Simulation summary

- low-density a-InGaZnO4 (ρ = 5.53 g/cm³), O atom (bonded to 1 In and 2 Ga; 3.62 Å from the defect) at interstitial H (charge +1; as a hydroxyl; nearest metals Zn at 2.3 Å, Ga at 2.4 Å, Zn at 2.8 Å, Zn at 2.9 Å and Zn at 3.1 Å): r2SCAN (remark: not checked against measurements; a learned potential made the glass; without the cell's charged background, about 0.2 eV higher per unit of positive charge; with the core hole its sign may differ) initial-state O 1s core-level binding energy shift relative to the O average in the defect-free film 0.17 eV, defect-induced initial-state shift in the O 1s binding energy of the same atom 0.17 eV